| compound | symmetry | case | functional | remark | electron effective mass [m0] |
|---|---|---|---|---|---|
| lithium orthotantalate | Pmn2_1 | at 7.5 GPa | GLLB-SC | - | 1.15 |
| Rb2PuCl6 | P-3m1 | - | PBEsol+SOC | doubtful: the gap is so narrow that the bands may be inverted | 5.25 |
| Ag2MgI4 | Cmmm | - | vdW-DF2 | - | 0.28 |
| Rb2PbTe2 | Ibam | - | r2SCAN | doubtful | 0.93 |
| C2H2N6O4 | P21/c | at 2 GPa | HSE06+D3(BJ) | doubtful | 5.61 |
| Sn2BiNbO6 | R3 | +3% uniaxial strain along [11-20] | r²SCAN+rVV10 | doubtful | 1.03 |
| Cs2SnCl5Br | I4mm | - | mBEEF | - | 0.65 |
| C6Cl2N2S4 | P2_1/c | -1.2% biaxial strain in the (001) plane | HSE06+D3 | - | 1.62 |
| Pb3Cd2S5 | C2/m | - | PBEsol | - | 0.29 |
| LuScH2Br4 | P-62m | - | r²SCAN+D3(BJ) | - | 1.91 |
| 4H-GeC | P63mc | -3% uniaxial strain along [0001] | PBEsol | - | 0.34 |
| BaGa4O7 | Pmn2_1 | +0.5% biaxial strain in the (001) plane | r2SCAN | - | 0.35 |